{"formula": "Ir2Ni3", "sg": "I4/mmm", "xc": "PBEsol", "softest optical mode frequency at q = 0 (negative if unstable) [1/cm]": 86.53}
{"formula": "C18H12ClN3O3", "sg": "P-1", "case": "at 2 GPa", "xc": "HSE06+D3(BJ)", "remark": "doubtful: the cell isn't fully relaxed", "softest optical mode frequency at q = 0 (negative if unstable) [1/cm]": 25.42}
{"formula": "C2H4O2SSe", "sg": "Pc", "case": "at 3 GPa", "xc": "r2SCAN+D3(BJ)", "softest optical mode frequency at q = 0 (negative if unstable) [1/cm]": 42.88}
{"formula": "Mg2Pb3GeSn2S8", "sg": "C2/m", "xc": "PET-MAD-S 1.6 (machine-learned potential)", "softest optical mode frequency at q = 0 (negative if unstable) [1/cm]": -101.6}
{"formula": "RbRuS2", "sg": "C2/c", "xc": "PET-OMat-S (machine-learned potential)", "softest optical mode frequency at q = 0 (negative if unstable) [1/cm]": 50.03}
{"formula": "lanthanum monoantimonide (LaSb)", "sg": "P4/mmm", "xc": "PET-OMat-S (machine-learned potential)", "softest optical mode frequency at q = 0 (negative if unstable) [1/cm]": 71.10}
{"formula": "UWN4", "sg": "P4/mmm", "xc": "SG4", "softest optical mode frequency at q = 0 (negative if unstable) [1/cm]": -466.9}
{"formula": "ordered Cd0.2Zn0.8S0.4Se0.6", "sg": "Imm2", "xc": "PET-OMat-S (machine-learned potential)", "softest optical mode frequency at q = 0 (negative if unstable) [1/cm]": 45.04}
{"formula": "ordered Cs0.5Na2.5As", "sg": "Immm", "xc": "r2SCAN", "softest optical mode frequency at q = 0 (negative if unstable) [1/cm]": 24.87}
{"formula": "K2TiWN4", "sg": "I-4", "xc": "PBEsol", "softest optical mode frequency at q = 0 (negative if unstable) [1/cm]": 76.51, "average ε_∞": 6.532, "n_avg (long-wavelength limit, mean over directions)": 2.556, "n_e − n_o": 0.062}
{"formula": "methyl cyanide (C2H3N)", "sg": "P21/c", "xc": "rVV10", "softest optical mode frequency at q = 0 (negative if unstable) [1/cm]": 79.55}
{"formula": "Hf3Mn2Ag", "sg": "P4/mmm", "xc": "HSEsol", "softest optical mode frequency at q = 0 (negative if unstable) [1/cm]": 73.70}